Relaxed structures from a DFT study of interstitial H in amorphous In-Al oxide (In:Al = 2:1)

They can include metastable forms and reference structures, such as a clean host or a free molecule. Learned potentials proposed many of the starting structures, and made any amorphous part.

A periodic cell (Al20HIn40O90, charge +1), relaxed in r2SCAN:
151
Lattice="12.3794 0 0 0 12.3794 0 0 0 12.3794" pbc="T T T"
O 7.369 5.179 0.021
O 0.867 5.41 0.108
O 9.984 10.257 0.087
O 1.034 2.295 0.28
In 7.996 9.658 0.317
Al 6.333 0.045 0.374
In 5.574 4.027 0.418
O 4.015 5.431 0.394
O 8.75 7.711 0.365
In 10.871 8.39 0.433
O 4.592 12.364 0.426
In 2.328 4.033 0.521
In 11.144 5.173 0.571
O 6.062 7.646 0.789
In 1.909 9.036 1.3
O 7.634 0.081 1.524
In 9.598 1.058 1.628
O 11.311 3.341 1.659
In 7.821 6.354 1.735
O 11.634 0.582 1.767
In 3.964 1.529 1.793
O 5.872 2.456 1.773
O 2.201 0.146 2.048
O 3.822 9.992 2.093
O 9.654 5.423 2.2
O 0.167 9.873 2.199
O 11.123 7.549 2.326
O 7.254 9.921 2.271
O 8.661 2.834 2.358
In 0.592 2.04 2.481
O 2.586 3.036 2.453
O 6.642 4.829 2.738
In 5.557 8.729 2.775
Al 7.01 3.087 2.932
Al 7.828 11.415 2.937
Al 10.154 3.632 3.023
O 1.645 8.004 3.07
Al 3.265 11.403 3.064
O 4.63 0.126 3.217
O 4.361 6.912 3.225
In 11.646 11.445 3.211
O 9.52 11.913 3.211
O 7.085 7.321 3.409
Al 12.286 8.47 3.411
Al 10.493 6.405 3.612
Al 5.644 5.838 3.859
Al 2.72 6.929 3.915
O 1.85 5.421 4.009
O 11.018 4.779 4.067
O 10.367 2.232 4.211
O 0.581 3.197 4.395
O 11.301 9.653 4.4
O 0.198 0.566 4.479
O 6.872 2.36 4.543
In 2.844 3.629 4.53
O 7.203 12.01 4.468
O 4.834 4.376 4.578
O 12.028 7.005 4.567
Al 0.252 5.035 4.689
O 2.7 10.909 4.679
O 5.456 9.395 4.808
In 5.298 0.922 4.955
O 9.431 6.754 5.003
In 8.852 0.919 5.081
Al 7.841 7.483 5.062
O 8.339 9.221 5.149
O 3.237 1.652 5.296
Al 11.879 2.042 5.336
O 6.356 6.323 5.444
Al 9.967 9.82 5.511
O 2.934 7.426 5.581
In 1.78 0.063 5.806
In 3.741 9.313 5.917
In 6.848 10.503 5.945
O 9.755 11.486 5.98
In 6.162 3.873 6.133
O 0.142 5.252 6.491
O 10.575 1.458 6.579
O 8.169 3.907 6.635
O 2.823 4.323 6.6
In 11.314 7.137 6.597
O 5.397 11.925 6.562
O 0.605 2.203 6.85
O 0.164 11.484 6.939
O 10.495 9.107 7.042
O 7.826 0.991 7.067
O 5.308 2.195 7.052
In 2.1 6.219 7.108
Al 5.996 6.859 7.086
O 7.721 7.379 7.133
Al 10.889 12.139 7.14
In 3.134 2.466 7.425
O 0.722 7.807 7.371
O 4.934 8.119 7.532
Al 6.175 0.75 7.631
In 8.632 5.538 7.725
O 2.913 9.946 7.669
O 2.457 0.513 7.801
In 9.174 2.437 7.812
O 5.956 5.286 7.87
In 0.779 9.723 7.933
O 7.486 10.235 7.899
In 12.352 3.801 8.096
In 8.876 8.713 8.333
O 10.254 4.177 8.444
O 10.18 6.858 8.427
O 10.875 12.328 8.87
O 3.036 6.2 9.02
In 3.48 11.519 9.024
In 0.626 0.549 9.088
O 5.567 0.191 9.206
O 3.66 3.115 9.32
In 3.807 8.182 9.289
In 4.66 4.928 9.484
O 12.346 5.429 9.463
O 1.343 10.958 9.556
O 8.351 2.273 9.679
O 0.164 2.465 9.681
In 6.689 10.653 9.773
Al 10.56 5.553 9.865
O 8.532 5.676 9.893
O 1.8 8.399 9.94
O 11.64 9.635 10.047
O 4.596 10.008 10.085
O 7.894 8.831 10.247
H 11.213 8.774 10.18
O 8.455 11.703 10.364
O 2.98 0.513 10.577
In 4.695 1.784 10.608
O 5.261 6.842 10.628
O 5.955 3.727 10.696
Al 8.265 0.976 10.823
In 0.881 6.7 10.8
In 10.516 11.44 10.778
In 8.144 3.9 10.912
Al 1.047 9.725 10.861
In 7.382 7.002 11.112
O 12.245 0.183 11.234
O 10.339 4.105 11.264
O 10.986 6.692 11.353
In 11.58 2.277 11.528
O 6.71 1.261 11.573
O 9.675 1.253 11.898
O 6.393 10.748 11.986
O 0.482 8.489 12.139
O 2.066 10.577 12.115
In 4.237 10.325 12.233
In 1.715 0.279 12.273
Al 4.621 7.022 12.343
O 3.876 2.718 12.363
O 3.465 8.305 12.355

A periodic cell (Al20HIn40O90, charge +1), relaxed in HSE06:
151
Lattice="12.3794 0 0 0 12.3794 0 0 0 12.3794" pbc="T T T"
O 7.365 5.168 0.018
O 3.483 8.317 0.006
O 0.859 5.382 0.106
O 9.976 10.213 0.061
O 1.013 2.292 0.268
In 7.994 9.647 0.346
Al 6.353 0.021 0.353
In 5.563 4.032 0.387
O 4.01 5.426 0.39
O 8.727 7.703 0.353
In 10.851 8.352 0.417
O 4.621 12.345 0.439
In 2.326 4.02 0.521
In 11.142 5.128 0.566
O 6.062 7.637 0.796
In 1.914 9.046 1.311
O 7.642 0.092 1.513
In 9.601 1.081 1.638
O 11.304 3.341 1.691
In 7.818 6.341 1.735
O 11.627 0.598 1.804
In 3.977 1.531 1.775
O 5.862 2.504 1.764
O 2.22 0.159 2.02
O 3.825 10.002 2.104
O 9.673 5.444 2.183
O 11.106 7.599 2.334
O 0.231 9.916 2.263
O 7.241 9.946 2.273
O 8.661 2.842 2.386
O 2.582 3.03 2.446
In 0.585 2.059 2.471
O 6.656 4.847 2.772
In 5.552 8.735 2.779
Al 7.001 3.104 2.936
Al 7.827 11.437 2.933
O 1.631 7.975 3.045
Al 10.155 3.638 3.052
Al 3.266 11.419 3.059
O 4.615 0.157 3.223
O 4.356 6.923 3.233
In 11.644 11.458 3.234
O 9.518 11.932 3.208
O 7.088 7.343 3.386
Al 12.286 8.49 3.412
Al 10.497 6.429 3.607
Al 5.634 5.849 3.867
Al 2.71 6.928 3.912
O 1.845 5.419 4.028
O 11.009 4.801 4.076
O 10.349 2.245 4.251
O 0.566 3.199 4.381
O 11.281 9.663 4.397
O 0.19 0.564 4.503
O 6.827 2.378 4.539
In 2.835 3.632 4.534
O 7.217 12.023 4.47
O 4.816 4.408 4.605
O 12.023 7.022 4.571
Al 0.244 5.037 4.699
O 2.708 10.936 4.682
O 5.441 9.416 4.803
In 5.29 0.937 4.953
O 9.424 6.774 4.982
Al 7.836 7.49 5.037
In 8.871 0.894 5.096
O 8.319 9.227 5.157
O 3.232 1.666 5.31
Al 11.874 2.044 5.344
O 6.357 6.362 5.43
Al 9.953 9.809 5.51
O 2.912 7.446 5.573
In 1.782 0.075 5.808
In 3.738 9.315 5.909
In 6.835 10.511 5.935
O 9.768 11.476 5.985
In 6.16 3.869 6.126
O 0.138 5.268 6.498
O 5.405 11.943 6.541
O 10.567 1.442 6.601
O 2.783 4.306 6.602
In 11.329 7.15 6.603
O 8.154 3.915 6.66
O 0.583 2.224 6.841
O 0.181 11.471 6.939
O 10.466 9.086 7.036
O 7.824 1.004 7.06
O 5.309 2.201 7.053
In 2.106 6.221 7.092
Al 5.993 6.862 7.077
O 7.72 7.357 7.145
Al 10.906 12.125 7.139
In 3.144 2.465 7.424
O 0.73 7.817 7.386
O 4.933 8.12 7.527
Al 6.173 0.753 7.62
In 8.646 5.541 7.725
O 2.932 9.964 7.658
O 2.444 0.522 7.813
In 9.163 2.441 7.807
O 5.932 5.284 7.841
In 0.819 9.728 7.927
O 7.467 10.236 7.888
In 12.347 3.799 8.095
In 8.849 8.706 8.31
O 10.257 4.166 8.443
O 10.186 6.842 8.417
O 10.904 12.28 8.87
O 3.079 6.203 8.967
In 3.485 11.521 9.027
In 0.622 0.52 9.09
O 5.563 0.184 9.189
O 3.68 3.106 9.312
In 3.827 8.17 9.294
In 4.666 4.92 9.459
O 12.35 5.413 9.479
O 1.364 10.936 9.56
O 8.383 2.272 9.692
O 0.157 2.435 9.659
In 6.701 10.649 9.77
Al 10.562 5.536 9.858
O 8.533 5.672 9.893
O 1.825 8.358 9.98
O 11.666 9.626 10.054
O 4.6 10.006 10.084
O 7.884 8.807 10.21
H 11.235 8.77 10.163
O 8.472 11.703 10.36
O 3.005 0.492 10.598
In 4.696 1.779 10.6
O 5.261 6.833 10.637
O 5.957 3.727 10.684
Al 8.282 0.972 10.829
In 0.847 6.694 10.828
In 10.524 11.409 10.774
In 8.142 3.904 10.901
Al 1.064 9.702 10.869
In 7.376 7 11.109
O 12.242 0.163 11.235
O 10.34 4.085 11.263
O 10.987 6.667 11.367
In 11.58 2.253 11.492
O 6.713 1.243 11.553
O 9.684 1.254 11.912
O 6.412 10.727 11.975
O 2.069 10.571 12.118
O 0.471 8.489 12.16
In 4.237 10.328 12.23
In 1.709 0.271 12.27
O 3.871 2.713 12.351
Al 4.622 7.021 12.353

A periodic cell (Al20HIn40O90, charge -1), relaxed in r2SCAN:
151
Lattice="12.3794 0 0 0 12.3794 0 0 0 12.3794" pbc="T T T"
Al 4.641 7.026 0.023
O 3.505 8.327 0.019
O 7.412 5.154 0.062
O 10.003 10.243 0.12
O 1.029 2.34 0.233
O 8.733 7.702 0.338
In 10.871 8.336 0.27
In 8.017 9.666 0.33
Al 6.345 0.042 0.38
In 5.591 4.049 0.426
In 2.342 4.153 0.397
O 0.725 5.436 0.439
O 4.609 12.375 0.449
In 11.065 5.13 0.603
O 4.113 5.475 0.653
O 6.086 7.684 0.831
In 1.927 9.044 1.306
O 7.639 0.118 1.536
In 9.629 1.126 1.64
O 11.19 3.262 1.668
O 11.663 0.596 1.783
In 3.94 1.573 1.761
O 5.847 2.503 1.807
In 7.796 6.392 1.753
O 2.202 0.186 2.022
O 3.823 10.031 2.111
O 9.621 5.45 2.217
O 11.069 7.645 2.296
O 0.271 9.948 2.276
O 7.285 9.954 2.284
In 0.587 2.128 2.402
O 8.619 2.85 2.42
O 2.578 3.085 2.419
O 6.67 4.868 2.82
In 5.571 8.779 2.785
Al 7.84 11.456 2.946
Al 6.977 3.12 2.975
O 1.638 7.985 3.048
Al 10.11 3.652 3.058
Al 3.25 11.448 3.057
O 4.609 0.179 3.213
O 4.389 6.963 3.246
In 11.653 11.475 3.229
O 9.525 11.979 3.227
O 7.103 7.37 3.441
Al 12.28 8.504 3.377
Al 10.502 6.457 3.571
Al 5.649 5.885 3.899
Al 2.741 6.96 3.903
O 11.027 4.817 4.023
O 1.878 5.452 4.069
O 10.346 2.276 4.249
O 0.569 3.21 4.352
O 11.282 9.669 4.393
O 0.161 0.552 4.543
In 2.844 3.626 4.506
O 12.035 7.025 4.523
O 7.206 12.02 4.489
O 6.834 2.38 4.576
O 4.823 4.433 4.63
Al 0.252 5.057 4.658
O 2.695 10.968 4.687
O 5.44 9.504 4.781
In 5.287 0.92 4.965
O 9.46 6.786 4.994
In 8.848 0.94 5.093
Al 7.867 7.506 5.09
O 8.348 9.245 5.169
O 3.235 1.662 5.308
Al 11.876 2.063 5.329
O 6.363 6.379 5.478
Al 9.976 9.839 5.528
O 2.99 7.488 5.552
In 1.749 0.077 5.847
In 3.734 9.39 5.912
In 6.853 10.499 5.992
O 9.768 11.506 5.981
In 6.164 3.905 6.164
O 0.106 5.259 6.457
O 10.573 1.48 6.581
O 8.178 3.911 6.642
O 2.749 4.306 6.574
In 11.296 7.136 6.561
O 5.404 11.937 6.586
O 0.603 2.226 6.822
In 2.079 6.25 6.995
O 7.831 1.008 7.071
O 5.314 2.214 7.066
Al 6.028 6.938 7.122
O 7.777 7.413 7.143
O 10.528 9.129 7.055
O 0.155 11.508 7.052
Al 10.875 12.172 7.152
O 0.721 7.849 7.256
In 3.138 2.489 7.426
O 5.098 8.33 7.491
Al 6.184 0.772 7.643
O 2.872 9.923 7.694
O 2.468 0.541 7.813
In 9.193 2.44 7.833
In 8.598 5.537 7.767
O 6.04 5.352 7.911
O 7.591 10.281 7.925
In 12.375 3.825 8.092
In 0.6 9.668 8.11
O 10.267 4.175 8.448
O 10.186 6.836 8.406
In 8.96 8.712 8.403
O 3.299 6.342 8.661
O 10.798 0.023 8.875
In 3.467 11.54 9.04
In 0.593 0.51 9.073
In 3.736 8.319 9.123
O 5.59 0.208 9.215
O 3.705 3.158 9.299
In 4.657 4.996 9.506
O 12.375 5.438 9.473
O 0.194 2.45 9.643
O 1.417 10.981 9.594
O 8.334 2.25 9.678
In 6.71 10.653 9.776
Al 10.598 5.569 9.864
O 8.546 5.667 9.915
O 1.788 8.355 9.94
O 11.686 9.638 10.072
O 4.611 10.03 10.078
O 7.879 8.818 10.25
O 8.483 11.678 10.434
O 3.029 0.535 10.614
In 4.724 1.822 10.603
O 5.976 3.747 10.701
O 5.283 6.776 10.71
In 10.569 11.295 10.711
Al 8.295 0.964 10.847
In 8.168 3.877 10.931
In 0.997 6.574 10.938
Al 0.989 9.674 10.863
H 2.5 5.394 11.005
In 7.383 6.982 11.123
O 12.209 0.201 11.223
O 10.346 4.074 11.241
O 10.972 6.609 11.381
In 11.571 2.271 11.478
O 6.723 1.257 11.577
O 9.642 1.358 11.937
O 6.396 10.744 12
O 2.041 10.572 12.115
O 0.531 8.421 12.183
In 4.22 10.349 12.222
In 1.682 0.28 12.252
O 3.886 2.772 12.339

A periodic cell (Al20HIn40O90, charge -1), relaxed in HSE06:
151
Lattice="12.3794 0 0 0 12.3794 0 0 0 12.3794" pbc="T T T"
Al 4.644 7.024 0.029
O 3.525 8.34 0.035
O 7.415 5.144 0.061
O 10.004 10.2 0.088
O 1.013 2.335 0.226
O 8.713 7.699 0.335
In 10.873 8.31 0.268
Al 6.367 0.019 0.363
In 2.342 4.145 0.41
In 5.586 4.058 0.409
O 0.719 5.404 0.419
In 8.025 9.661 0.361
O 4.641 12.347 0.475
In 11.065 5.103 0.601
O 4.108 5.47 0.647
O 6.079 7.673 0.853
In 1.931 9.051 1.309
O 7.655 0.117 1.522
In 9.635 1.143 1.652
In 3.953 1.571 1.746
O 11.183 3.268 1.695
O 11.659 0.612 1.826
O 5.845 2.53 1.793
In 7.791 6.381 1.755
O 2.219 0.191 1.994
O 3.82 10.033 2.123
O 9.631 5.461 2.209
O 11.07 7.656 2.293
O 0.302 9.966 2.311
O 7.275 9.971 2.288
In 0.58 2.149 2.388
O 8.618 2.852 2.446
O 2.575 3.074 2.419
O 6.666 4.876 2.833
In 5.564 8.777 2.788
Al 7.843 11.471 2.943
Al 6.967 3.129 2.975
O 1.625 7.963 3.022
Al 10.108 3.654 3.082
Al 3.251 11.459 3.051
O 4.59 0.207 3.224
In 11.656 11.479 3.248
O 9.528 11.987 3.223
O 4.376 6.968 3.259
O 7.099 7.378 3.428
Al 12.277 8.508 3.374
Al 10.504 6.467 3.57
Al 5.635 5.886 3.901
Al 2.723 6.957 3.9
O 11.016 4.828 4.039
O 1.866 5.446 4.078
O 10.33 2.28 4.28
O 0.555 3.205 4.342
O 11.261 9.67 4.379
In 2.832 3.629 4.513
O 12.028 7.035 4.528
O 7.22 12.033 4.487
O 0.148 0.537 4.58
O 6.788 2.4 4.571
O 4.803 4.453 4.65
Al 0.242 5.054 4.672
O 2.698 10.992 4.69
O 5.42 9.517 4.776
In 5.277 0.941 4.963
O 9.455 6.804 4.978
In 8.871 0.908 5.107
Al 7.86 7.505 5.074
O 8.324 9.247 5.173
O 3.229 1.68 5.326
Al 11.868 2.059 5.336
O 6.363 6.389 5.465
O 2.947 7.506 5.544
Al 9.96 9.822 5.519
In 1.753 0.09 5.854
In 3.718 9.391 5.897
In 6.834 10.505 5.976
O 9.782 11.49 5.984
In 6.16 3.905 6.157
O 0.106 5.275 6.467
O 10.559 1.461 6.597
O 2.718 4.299 6.582
In 11.309 7.148 6.569
O 5.41 11.959 6.56
O 8.16 3.919 6.667
O 0.572 2.246 6.821
In 2.082 6.254 6.996
O 10.495 9.106 7.041
O 7.829 1.018 7.062
O 5.317 2.224 7.068
Al 6.02 6.931 7.109
O 7.768 7.39 7.14
O 0.175 11.494 7.06
Al 10.893 12.156 7.149
O 0.723 7.855 7.282
In 3.155 2.498 7.432
O 5.085 8.317 7.468
Al 6.184 0.776 7.63
O 2.894 9.939 7.69
O 2.462 0.561 7.824
In 9.18 2.443 7.827
In 8.607 5.537 7.77
O 6.016 5.348 7.893
O 7.558 10.277 7.909
In 12.361 3.824 8.094
In 0.637 9.673 8.129
O 10.264 4.165 8.448
O 10.181 6.825 8.395
In 8.923 8.703 8.365
O 3.316 6.359 8.647
O 10.825 12.366 8.872
In 3.477 11.558 9.046
In 0.585 0.495 9.068
In 3.737 8.339 9.099
O 5.589 0.208 9.196
O 3.727 3.168 9.296
In 4.663 5.008 9.5
O 12.37 5.428 9.482
O 0.188 2.429 9.629
O 1.447 10.992 9.601
O 8.369 2.249 9.692
In 6.727 10.652 9.775
Al 10.596 5.562 9.864
O 8.546 5.661 9.915
O 1.81 8.356 9.949
O 11.729 9.648 10.061
O 4.619 10.037 10.072
O 7.874 8.794 10.207
O 8.506 11.678 10.424
O 3.074 0.525 10.643
In 4.736 1.833 10.597
O 5.983 3.743 10.701
O 5.304 6.753 10.729
In 10.585 11.271 10.701
Al 8.315 0.958 10.853
In 8.17 3.88 10.925
In 0.997 6.57 10.937
Al 1.01 9.671 10.869
H 2.51 5.434 11.005
In 7.391 6.981 11.122
O 12.21 0.19 11.227
O 10.347 4.06 11.247
O 10.967 6.593 11.394
In 11.572 2.256 11.452
O 6.728 1.233 11.558
O 9.652 1.358 11.953
O 6.421 10.722 11.988
O 2.048 10.571 12.121
In 1.686 0.279 12.242
O 0.533 8.419 12.186
In 4.225 10.351 12.217
O 3.883 2.773 12.335

A periodic cell (Al20HIn40O90, charge +1), relaxed in r2SCAN:
151
Lattice="12.3794 0 0 0 12.3794 0 0 0 12.3794" pbc="T T T"
O 0.854 5.342 0.055
In 10.885 8.456 0.169
O 4.573 0.021 0.326
O 1.053 2.298 0.297
O 8.757 7.66 0.285
Al 6.333 0.046 0.359
In 5.582 4.019 0.382
O 4.046 5.447 0.396
In 2.346 4.048 0.532
In 7.893 9.541 0.457
O 9.835 10.293 0.543
In 11.139 5.228 0.582
O 6.088 7.699 0.786
In 1.951 9.003 1.271
O 7.583 0.123 1.561
In 9.56 1.089 1.669
O 11.282 3.337 1.65
In 7.82 6.342 1.701
O 11.606 0.585 1.76
In 3.974 1.531 1.78
O 5.867 2.471 1.759
O 2.22 0.149 2.058
O 3.836 9.991 2.06
O 9.636 5.422 2.191
O 11.151 7.539 2.188
O 0.264 9.93 2.202
O 8.65 2.847 2.402
O 2.606 3.034 2.446
O 7.173 9.96 2.355
In 0.577 2.056 2.476
O 6.644 4.839 2.721
In 5.532 8.727 2.807
Al 6.986 3.098 2.94
Al 10.146 3.656 3.037
O 1.663 7.995 3.042
Al 3.28 11.389 3.049
Al 7.794 11.453 2.961
O 4.656 0.109 3.178
O 4.372 6.918 3.215
In 11.614 11.435 3.186
Al 12.284 8.476 3.304
O 9.482 11.991 3.253
O 7.098 7.322 3.384
Al 10.509 6.445 3.542
Al 5.664 5.851 3.851
Al 2.728 6.931 3.901
O 11.033 4.817 4.026
O 1.869 5.42 3.98
O 10.355 2.288 4.296
O 11.237 9.625 4.3
O 0.585 3.213 4.359
O 0.189 0.584 4.46
O 6.843 2.358 4.543
In 2.861 3.638 4.512
O 12.039 7.029 4.497
O 7.185 12.017 4.511
O 4.848 4.389 4.557
Al 0.263 5.06 4.646
O 2.761 10.901 4.675
O 5.486 9.375 4.839
In 5.302 0.891 4.945
O 9.453 6.789 4.961
Al 7.849 7.498 5.04
In 8.856 0.919 5.085
O 8.333 9.235 5.147
O 3.257 1.648 5.266
Al 11.912 2.065 5.34
O 6.372 6.345 5.437
Al 9.968 9.814 5.477
O 2.962 7.41 5.569
In 1.805 0.057 5.761
In 3.771 9.284 5.92
O 9.802 11.497 5.927
In 6.858 10.499 5.982
In 6.142 3.873 6.131
O 0.157 5.257 6.446
In 11.325 7.15 6.531
O 8.163 3.913 6.603
O 2.888 4.34 6.582
O 5.396 11.923 6.591
O 10.674 1.434 6.674
O 0.701 2.256 6.802
O 0.233 11.371 6.772
O 10.524 9.128 7.016
Al 11.017 12.088 7.022
O 7.837 0.998 7.067
O 5.304 2.197 7.066
In 2.116 6.206 7.099
Al 6.015 6.867 7.09
O 7.738 7.399 7.137
O 0.749 7.796 7.281
In 3.119 2.463 7.393
Al 6.178 0.76 7.639
O 4.927 8.094 7.561
In 8.664 5.554 7.665
O 2.984 9.937 7.677
O 2.476 0.49 7.777
In 9.178 2.459 7.775
O 5.947 5.282 7.852
In 0.894 9.687 7.872
O 7.545 10.263 7.917
In 12.35 3.794 8.055
O 10.261 4.178 8.397
O 10.21 6.846 8.371
In 8.947 8.718 8.355
O 10.995 11.99 8.805
O 3.013 6.207 9.049
In 3.531 11.516 8.992
H 11.229 11.083 9.079
O 5.564 0.208 9.225
In 0.821 0.58 9.27
O 3.618 3.109 9.309
In 3.779 8.191 9.32
O 12.362 5.392 9.43
In 4.648 4.921 9.46
O 1.271 10.919 9.514
O 0.009 2.411 9.619
O 8.426 2.241 9.673
Al 10.575 5.548 9.828
O 8.554 5.651 9.841
In 6.76 10.635 9.807
O 1.704 8.431 9.866
O 4.622 10.022 10.071
O 7.907 8.812 10.215
O 8.54 11.681 10.412
O 2.844 0.538 10.513
In 4.661 1.776 10.596
O 5.294 6.822 10.613
O 5.952 3.7 10.652
O 11.486 9.77 10.665
Al 8.287 0.957 10.82
In 0.876 6.684 10.768
In 8.145 3.888 10.873
Al 0.917 9.711 10.883
In 7.417 6.979 11.046
O 12.237 0.261 11.28
O 10.325 4.092 11.272
O 10.992 6.639 11.316
In 10.482 11.474 11.311
O 6.736 1.259 11.56
In 11.586 2.342 11.568
O 9.686 1.209 11.937
O 6.406 10.737 12.007
O 2.041 10.567 12.083
O 0.599 8.333 12.187
In 4.233 10.331 12.202
In 1.694 0.25 12.337
O 3.876 2.722 12.34
Al 4.668 7.031 12.322
O 3.512 8.313 12.276
O 7.362 5.166 12.363

A periodic cell (Al20HIn40O90, charge +1), relaxed in HSE06:
151
Lattice="12.3794 0 0 0 12.3794 0 0 0 12.3794" pbc="T T T"
O 0.851 5.327 0.057
In 10.876 8.438 0.174
O 4.595 0.002 0.332
Al 6.348 0.021 0.338
O 1.032 2.296 0.288
O 8.735 7.658 0.279
In 5.571 4.024 0.351
O 4.042 5.441 0.391
In 2.343 4.037 0.527
In 7.888 9.53 0.496
O 9.829 10.263 0.517
In 11.137 5.188 0.575
O 6.085 7.693 0.795
In 1.949 9.014 1.282
O 7.587 0.133 1.549
In 9.566 1.105 1.676
O 5.856 2.517 1.749
O 11.277 3.34 1.677
In 7.82 6.329 1.702
O 11.604 0.599 1.798
In 3.986 1.533 1.762
O 2.238 0.159 2.034
O 3.837 10 2.07
O 9.653 5.435 2.177
O 11.138 7.574 2.2
O 0.299 9.957 2.248
O 8.652 2.851 2.422
O 2.602 3.03 2.436
O 7.154 9.987 2.363
In 0.567 2.082 2.463
O 6.658 4.854 2.755
In 5.526 8.732 2.812
Al 6.98 3.113 2.939
O 1.651 7.977 3.025
Al 3.285 11.404 3.045
Al 7.79 11.477 2.958
Al 10.146 3.661 3.058
O 4.647 0.139 3.182
O 4.366 6.929 3.226
In 11.618 11.445 3.208
O 9.48 12.001 3.245
Al 12.281 8.489 3.309
O 7.103 7.344 3.362
Al 10.514 6.462 3.539
Al 5.655 5.861 3.858
Al 2.716 6.933 3.9
O 11.025 4.832 4.038
O 1.863 5.42 3.996
O 10.342 2.294 4.322
O 0.573 3.212 4.345
O 11.226 9.636 4.298
O 0.179 0.577 4.489
O 6.8 2.379 4.535
In 2.855 3.641 4.511
O 12.036 7.04 4.505
O 7.202 12.036 4.515
O 4.832 4.421 4.585
Al 0.256 5.06 4.657
O 2.769 10.926 4.676
O 5.472 9.4 4.834
In 5.297 0.906 4.941
O 9.448 6.807 4.941
Al 7.848 7.504 5.015
In 8.883 0.894 5.103
O 8.318 9.239 5.156
O 3.251 1.66 5.277
Al 11.907 2.067 5.344
O 6.375 6.382 5.423
Al 9.959 9.801 5.475
O 2.937 7.432 5.563
In 1.806 0.065 5.762
In 3.771 9.285 5.912
O 9.819 11.484 5.931
In 6.848 10.509 5.971
In 6.147 3.868 6.122
O 0.152 5.268 6.455
In 11.339 7.157 6.539
O 8.152 3.914 6.635
O 2.843 4.322 6.578
O 5.404 11.941 6.568
O 10.657 1.418 6.68
O 0.67 2.273 6.798
O 0.251 11.353 6.772
O 10.501 9.104 7.008
Al 11.04 12.08 7.016
O 7.834 1.008 7.064
O 5.307 2.204 7.061
In 2.121 6.206 7.083
Al 6.016 6.87 7.08
O 7.741 7.375 7.147
O 0.752 7.797 7.308
In 3.13 2.463 7.389
Al 6.175 0.764 7.628
O 4.931 8.098 7.552
In 8.671 5.55 7.673
O 3.002 9.949 7.669
O 2.466 0.499 7.783
In 9.173 2.454 7.78
O 5.93 5.282 7.824
In 0.927 9.687 7.867
O 7.522 10.26 7.906
In 12.345 3.793 8.059
In 8.923 8.708 8.326
O 10.264 4.163 8.405
O 10.212 6.828 8.361
O 11.029 11.979 8.796
O 3.06 6.211 8.992
In 3.535 11.516 8.995
H 11.26 11.077 9.075
O 5.548 0.209 9.208
In 0.832 0.559 9.282
O 3.642 3.104 9.295
In 3.795 8.183 9.313
In 4.658 4.916 9.436
O 12.362 5.381 9.448
O 1.288 10.898 9.513
O 0.032 2.391 9.609
O 8.451 2.242 9.691
Al 10.576 5.538 9.824
O 8.557 5.647 9.847
In 6.772 10.618 9.805
O 1.73 8.4 9.904
O 4.622 10.021 10.071
O 7.899 8.786 10.172
O 8.55 11.68 10.401
O 2.846 0.526 10.521
In 4.658 1.773 10.583
O 5.955 3.702 10.642
O 5.296 6.817 10.624
O 11.501 9.766 10.666
Al 8.299 0.951 10.825
In 0.839 6.688 10.795
In 8.145 3.891 10.867
Al 0.927 9.697 10.89
In 7.414 6.98 11.047
O 12.233 0.243 11.283
O 10.328 4.067 11.277
O 10.987 6.62 11.332
In 10.48 11.449 11.304
O 6.736 1.239 11.542
In 11.587 2.318 11.53
O 9.697 1.189 11.946
O 6.423 10.712 11.999
O 2.042 10.564 12.088
O 0.587 8.338 12.207
In 4.233 10.327 12.202
In 1.686 0.244 12.338
O 3.87 2.715 12.325
Al 4.667 7.03 12.332
O 3.523 8.321 12.312
O 7.359 5.156 12.363
